DFT results

[HSE06 on r2SCAN geometries] amorphous oxide of Ga and Zn in the atomic ratio 5:1, Ga atom (neighbours O at 1.84, 1.84 and 1.87 Å; nearest metal Ga at 2.69 Å; 3.18 Å from the defect) with the most spin in its sphere at an O vacancy holding one H (charge 0; as H on metal; the missing O was bonded to 3 Ga; nearest metals Ga at 1.5 Å, Ga at 2.9 Å, Ga at 3.1 Å, Ga at 3.2 Å and Ga at 3.3 Å) (remark: a learned potential made the glass; this form is never the stable one in HSE06): s-projected atomic spin population (PAW sphere) = 0.087 electrons, np↑ − np↓ within the atomic PAW sphere = 0.104 electrons, atomic d spin population ρd within the PAW radius = 0.021 electrons
[r²SCAN] a-InGaZnO4 model prepared by cooling at 270 K/ps, In atom (neighbours O at 2.02, 2.06, 2.12 and 2.13 Å; H at 2.06 Å; nearest metal Zn at 3.27 Å; 2.06 Å from the defect) at an O vacancy holding one H (charge 0; as H on metal; the missing O was bonded to 1 In, 1 Ga and 1 Zn; nearest metals Ga at 1.3 Å, Zn at 2.2 Å, In at 2.3 Å, In at 3.1 Å and Ga at 3.5 Å) (remark: a learned potential made the glass; it may ionize in a larger cell; this form is never the stable one in HSE06): s-projected atomic spin population (PAW sphere) = 0.009 electrons, np↑ − np↓ within the atomic PAW sphere = 0.011 electrons, atomic d spin population ρd within the PAW radius = 0.006 electrons